First-principles data

Calculations on a neutral Cu interstitial in monoclinic GeO6Si2 [C2] (54-site supercell, all Δμ = 0 relative to the elemental phases) with MACE-MPA-0 (machine-learned potential) yield an E_form of 2.12 eV.
Calculations on Bi4Te3Se3 [R-3m] with PET-MAD-S 1.6+D3(BJ) (machine-learned potential) yield a G_VRH of 17.66 GPa, an isotropic Young's modulus in the Voigt–Reuss–Hill (VRH) scheme of 44.96 GPa, an elastic constant C11 of 67.55 GPa, an elastic constant C12 of 21.66 GPa, an elastic constant C13 of 22.18 GPa and an elastic constant C33 of 39.29 GPa.
Calculations on an atomically thin sheet of MoS4W with revPBE yield an ionisation energy of 5.67 eV.
With HSE03, we obtain for an atomically thin sheet of trigonal SSeW [P3m1] (4L) (remark: doubtful) an ionisation energy of 3.38 eV.